First-principles data

We ran r2SCAN+SOC on TiAl3Co4 in Im-3m (remark: doubtful: a missing or small moment may come from starting with too little spin, or none) and found that its E_mix (ref. TiCo and AlCo, both Pm-3m) is -0.113 meV/atom.

When cubic Co4AlTi3 in Im-3m is calculated with r2SCAN+SOC (remark: doubtful), the E_mix (ref. TiCo and AlCo, both Pm-3m) is -23.75 meV/atom.